Computed values

Task: estimate the HISS result for a defect pair of Hf-site Sc and a vacant O site in hafnium zirconate (space group Pc) (on the O site with 2 Hf + 2 Zr neighbours at a mean 2.19 Å, net spin 1 μB at charge 0 and 0 μB at charge -1, in a metastable form at charge 0) (remark: such values missed their lab check).
Answer: emission width at 0 K (electron capture at charge 0) 0.49 eV

Q: What does HISS give for Ga-site Co in monoclinic gallia (on the Ga site with 6 O neighbours at a mean 2.00 Å, net spin 0 μB at charge 0 and 1 μB at charge -1, in a metastable form at charge -1) (remark: the spin is unsure; a lower electronic state was found; the host also self-traps holes; such values missed their lab check)?
A: The emission width at 0 K (hole capture at charge -1) is 0.66 eV.

Q: What does HSE06 give for a vacant As site in aluminium arsenide (net spin 0 μB at charge +1 and 1 μB at charge 0) (remark: one charge is never the lowest (negative U); such values missed their lab check)?
A: The emission width at 0 K (hole capture at charge 0) is 0.22 eV.

Task: estimate the HSE06 result for a defect pair of the C self-interstitial and the O interstitial in 4H-carborundum (net spin 1 μB at charge -1 and 0 μB at charge -2) (remark: such values missed their lab check).
Answer: emission width at 0 K (hole capture at charge -2) 0.35 eV

Q: What does r2SCAN give for Al-site Pt in aluminium nitride (net spin 1 μB at charge +2 and 2 μB at charge +1) (remark: such values missed their lab check)?
A: The emission width at 0 K (electron capture at charge +2) is 0.48 eV.

Q: What does HISS give for a defect pair of a vacant Ga site and the H interstitial in gallium monoarsenide (net spin 1 μB at charge -1 and 0 μB at charge -2) (remark: such values missed their lab check)?
A: The emission width at 0 K (electron capture at charge -1) is 0.18 eV.

Q: What does r2SCAN give for O-site C in hexagonal lanthanum(III) oxide (space group P-3m1) (net spin 1 μB at charge -1 and 0 μB at charge -2) (remark: such values missed their lab check)?
A: The emission width at 0 K (electron capture at charge -1) is 0.40 eV.

Q: What does r2SCAN give for Si on Hf's site next to a vacancy of O in monoclinic HfO2 (space group P21/c) (on the O site with 3 Hf neighbours at a mean 2.08 Å, net spin 1 μB at charge -1 and 0 μB at charge -2) (remark: the host also self-traps holes; such values missed their lab check)?
A: The emission width at 0 K (hole capture at charge -2) is 0.44 eV.

Q: What does DD-r²SCAN give for the H interstitial in θ-aluminium oxide (net spin 1 μB at charge 0 and 0 μB at charge -1) (remark: one charge is never the lowest (negative U); such values missed their lab check)?
A: The emission width at 0 K (hole capture at charge -1) is 0.94 eV.

Q: What does DD-r²SCAN give for a defect pair of In-site Zn and a vacant In site in bixbyite indium sesquioxide (space group Ia-3) (on the In site with 6 O neighbours at a mean 2.18 Å and the In site with 6 O neighbours at a mean 2.19 Å, net spin 4 μB at charge +2 and 3 μB at charge +1) (remark: the same atoms are lower as another defect; the spin is unsure; such values missed their lab check)?
A: The emission width at 0 K (electron capture at charge +2) is 0.48 eV.

Task: estimate the HSE06 result for a defect pair of N-site O and a vacant N site in β-trisilicon tetranitride (on the N site with 3 Si neighbours at a mean 1.73 Å and the N site with 3 Si neighbours at a mean 1.74 Å, net spin 1 μB at charge -1 and 0 μB at charge -2) (remark: such values missed their lab check).
Answer: emission width at 0 K (electron capture at charge -1) 0.47 eV and emission width at 0 K (hole capture at charge -2) 0.56 eV

Task: estimate the r2SCAN result for N on B's site in BN (space group F-43m) (net spin 1 μB at charge -1 and 0 μB at charge -2, in a metastable form at charge -2) (remark: such values missed their lab check).
Answer: emission width at 0 K (hole capture at charge -2) 0.59 eV

Task: estimate the HSE06 result for As on Si's site next to interstitial Ni in diamond cubic Si (space group Fd-3m) (net spin 0 μB at charge +1 and 1 μB at charge 0) (remark: the pair isn't bound at some charges; depends on the cell's size; such values missed their lab check).
Answer: emission width at 0 K (hole capture at charge 0) 0.04 eV

Task: estimate the HISS result for the B interstitial in carbon (space group Fd-3m) (net spin 1 μB at charge 0 and 0 μB at charge -1) (remark: the same atoms are lower as another defect; may be a broken-symmetry spin state; it has rearranged away from the named sites; such values missed their lab check).
Answer: emission width at 0 K (electron capture at charge 0) 0.36 eV and emission width at 0 K (hole capture at charge -1) 0.31 eV

Q: What does r2SCAN give for Ga-site Rh in gallium monophosphide (net spin 3 μB at charge -1 and 2 μB at charge -2) (remark: such values missed their lab check)?
A: The emission width at 0 K (hole capture at charge -2) is 0.14 eV.

Q: What does HSE06 give for a defect pair of a substitutional P dopant and a substitutional P dopant in germanium (net spin 1 μB at charge +1 and 0 μB at charge 0) (remark: the pair isn't bound at some charges; such values missed their lab check)?
A: The emission width at 0 K (electron capture at charge +1) is 0.11 eV and the emission width at 0 K (hole capture at charge 0) is 0.11 eV.

Q: What does DD-r²SCAN give for Cd-site Pb in cadmium(II) telluride (net spin 1 μB at charge +1 and 0 μB at charge 0) (remark: such values missed their lab check)?
A: The emission width at 0 K (electron capture at charge +1) is 0.14 eV and the emission width at 0 K (hole capture at charge 0) is 0.12 eV.

Q: What does HISS give for Hf-site Cu in hafnium(IV) silicate (space group I4_1/amd) (net spin 4 μB at charge +1 and 3 μB at charge 0) (remark: the same atoms are lower as another defect; the spin is unsure; a lower electronic state was found; such values missed their lab check)?
A: The emission width at 0 K (electron capture at charge +1) is 0.56 eV.

Task: estimate the HISS result for Sb on Si's site in Si2N2O (space group Cmc21) (net spin 1 μB at charge -2 and 0 μB at charge -3, in a metastable form at charge -2) (remark: one charge is never the lowest (negative U); the same atoms are lower as another defect; such values missed their lab check).
Answer: emission width at 0 K (hole capture at charge -3) 0.57 eV

Q: What does HSE06 give for a defect pair of N-site S and a vacant Ga site in gallium mononitride (net spin 1 μB at charge -1 and 0 μB at charge -2) (remark: such values missed their lab check)?
A: The emission width at 0 K (electron capture at charge -1) is 0.42 eV and the emission width at 0 K (hole capture at charge -2) is 0.37 eV.

Task: estimate the DD-r²SCAN result for Ru on Ge's site in rutile GeO2 (space group P42/mnm) (net spin 3 μB at charge +1 and 2 μB at charge 0) (remark: such values missed their lab check).
Answer: emission width at 0 K (electron capture at charge +1) 0.56 eV and emission width at 0 K (hole capture at charge 0) 0.55 eV

Q: What does HISS give for O-site C in magnesium monoxide (net spin 1 μB at charge +3 and 2 μB at charge +2, in a metastable form at charge +2) (remark: it has rearranged away from the named sites; one charge is never the lowest (negative U); such values missed their lab check)?
A: The emission width at 0 K (electron capture at charge +3) is 0.64 eV and the emission width at 0 K (hole capture at charge +2) is 0.66 eV.

Task: estimate the HSE06 result for O-site N in C-type scandium(III) oxide (net spin 1 μB at charge +4 and 2 μB at charge +3, in a metastable form at charge +4) (remark: may be a broken-symmetry spin state; one charge is never the lowest (negative U); an unsure charge correction; one charge would lose its carrier to a band; such values missed their lab check).
Answer: emission width at 0 K (electron capture at charge +4) 0.67 eV

Task: estimate the HISS result for Y-site Hf in C-type yttrium(III) oxide (on the Y site with 6 O neighbours at a mean 2.28 Å, net spin 1 μB at charge 0 and 0 μB at charge -1, in a metastable form at charge -1) (remark: a lower electronic state was found; the host also self-traps holes; such values missed their lab check).
Answer: emission width at 0 K (hole capture at charge -1) 0.51 eV

Q: What does HSE06 give for a defect pair of O-site S and the H interstitial in alpha-quartz silicon(IV) oxide (space group P3_221) (net spin 1 μB at charge +2 and 0 μB at charge +1, in a metastable form at charge +1) (remark: the same atoms are lower as another defect; the pair isn't bound at some charges; such values missed their lab check)?
A: The emission width at 0 K (electron capture at charge +2) is 0.61 eV.

Q: What does HSE06 give for O-site C in monoclinic zirconium oxide (on the O site with 4 Zr neighbours at a mean 2.21 Å, net spin 1 μB at charge -1 and 0 μB at charge -2) (remark: one charge is never the lowest (negative U); the host also self-traps holes; such values missed their lab check)?
A: The emission width at 0 K (hole capture at charge -2) is 0.52 eV.